First-principles data

r2SCAN meta-GGA gives VRh [Cmmm] (+1.5% biaxial strain in the (100) plane) a longest V bond length in the first coordination shell of 2.830 angstrom and a strain component in the direction normal to (100) of -1.345 %.